Simulation summary

r²SCAN+rVV10 run on PCl3 adsorbed on Si(100)-(2×1), with one OH and one H on each dimer, and every OH on the same side of the row, coverage 0.85 per nm², intact (remark: not checked against measurements; at best metastable, as a reacted form is lower in r2SCAN+rVV10) finished: energy of adsorption, negative when adsorption is favorable = -0.45 eV
DFT-r2SCAN run on InGaZnO4 (P2/m), N_O center, cation-ordered structure, O site coordinated by 3 In + 1 Zn, average distance 2.12 Å, total magnetic moment 1 μB for q = +4 and 2 μB for q = +3, metastable configuration for q = +3 (remark: it has rearranged away from the named sites; one charge is never the lowest (negative U); an unsure charge correction; such values missed their lab check) finished: relaxation energy in charge state +4, from the equilibrium geometry of charge state +3 = 0.93 eV, Huang–Rhys factor in charge state +4, starting from the geometry of charge state +3 = 42, effective phonon energy ħΩ in charge state +4, along the +4/+3 configuration coordinate = 18 meV, effective phonon energy ħΩ in charge state +3, along the +4/+3 configuration coordinate = 14 meV
LAK on r²SCAN geometries run on amorphous In-Ga-O with In:Ga = 3:1, O atom (bonded to 1 In and 2 Ga; 3.73 Å from the defect) at interstitial H (charge -1; as a hydroxyl; nearest metals In at 2.6 Å, In at 2.6 Å, In at 2.7 Å, Ga at 2.8 Å and Ga at 2.9 Å) (remark: such values missed their lab check; a learned potential made the glass; it may ionize in a larger cell; metals trap two of the electrons, and in HSE06 such forms are almost never as stable as charge +1) finished: electric quadrupole coupling constant C_Q of the O-17 nucleus = 5.64 MHz
r²SCAN on HSE06 geometries run on ordered Hf0.5Zr0.5O2 (Pc), C_O–V_O, polar orthorhombic phase, Hf and Zr in alternate (001) planes, charge +3, spin 1/2, on the O site with 1 Hf and 2 Zr at a mean 2.11 Å and the O site with 2 Hf and 1 Zr at a mean 2.11 Å, about C1 symmetry, nucleus: Zr with 7 O at 2.09 to 2.29 Å, 3.18 Å from the atom with the most spin (remark: the isotropic part lacks core polarization; in a test radical the isotropic part was over 25% off the all-electron value) finished: axial hyperfine parameter b of ⁹¹Zr (defined by A∥ = a + 2b) = -2.75 MHz
RPBE//rev-vdW-DF2 run on reaction Al(N(CH3)2)Cl2* → AlCl2* + N(CH3)2* on Al-terminated θ-CuAl2(001) (remark: this method puts whole depositions too far uphill) finished: energy change of the surface reaction, each species adsorbed on its own = 0.40 eV
TASK run on magnesium substituting for indium near the interface of amorphous HfO2 on amorphous In2O3, depth in a-In2O3 = 3.0 Å, relative to interface 1 (remark: one site in one model; shallow levels aren't counted; includes a wider rearrangement of the stack) finished: equilibrium charge state for EF = E_VBM of a-In2O3 = 1 e, thermodynamically stable charge state for EF at the a-In2O3 CBM = -1 e
ωB97M-V/SMD//B3LYP-D4 run on aqueous cleavage of the Ge-Ge bond of GeH2(GeH3)-GeH3 (a cluster model of germanium) by acid hydrolysis with H3O⁺, 3 extra explicit H2O, [etchant] = 1 M, direct route, no adduct (remark: this method missed its lab check) finished: ΔG(separated reactants → reactant complex) at 25 °C = 33.8 kJ mol⁻¹, relative free energy of the TS (Ge-O formation, Ge-Ge cleavage and 2 H transfers, separated reactants = 0, 25 °C) = 192.7 kJ mol⁻¹, Gibbs free energy of the product complex relative to the separated reactants at 25 °C = 47.6 kJ mol⁻¹
rev-vdW-DF2 run on Si-terminated tetragonal MoSi2(112) with subsurface interstitial H, 8 H adatoms per cell (9.7 nm⁻²), the most weakly bound one moved to its preferred subsurface site no deeper than 2.15 Å while the rest remain adsorbed finished: h_H above the clean-surface top atomic plane = -2.49 Å, H–Mo nearest-neighbour distance = 1.83 Å, H–Si nearest-neighbour distance = 1.90 Å, nearest-neighbor H–H distance between this atom and the rest of the layer = 3.43 Å, net charge on hydrogen (Bader partitioning) = -0.45 e
RPBE-D3//r²SCAN+rVV10 run on SnCl4 adsorbed on α-cristobalite SiO2(101) with 4.9 single silanols per nm², coverage 0.61 per nm², intact (remark: the same calculation in r2SCAN+rVV10 missed its lab check) finished: energy of adsorption, negative when adsorption is favorable = -0.41 eV
optB88-vdW on rev-vdW-DF2 geometries run on clean Ru(0001), ordered monolayer of the phosphonic acid C2H7O3P (R-PO(OH)2 → RPO3H* + ½ H2, R = ethyl), packing density 3.97 molecules/nm², 1 per supercell (remark: not checked against measurements; noisy by about 0.05 eV) finished: substrate work function before coating = 5.32 eV
HSE06 (relaxed in HSE06) run on single N-for-O substitution in an amorphous oxide with cation composition In:Ga:Zn = 2:1:2, O site originally coordinated by Ga (1.80 Å), Zn (1.96 Å) and In (2.10 Å) (remark: a learned potential made the glass; not checked against measurements, and a related check on crystals missed; one site in one model) finished: (+1/0) level's depth below the conduction band minimum = 1.21 eV, (0/-1) level's depth below the conduction band minimum = 0.54 eV, (+1/-1) level relative to the valence band maximum = 1.42 eV, (+1/0) level relative to the valence band maximum = 1.09 eV, (0/-1) level relative to the valence band maximum = 1.76 eV
r²SCAN+rVV10 run on pristine (100) surface of TiN, reaction GaCl3 → GaCl2* + Cl*, 1.16 nm² of surface per supercell (remark: this method missed its lab check on barriers; a higher saddle may lie on the way; other bonds change too; the saddle may be that of another motion) finished: apparent barrier (transition state vs. separated reactants) = -3.05 eV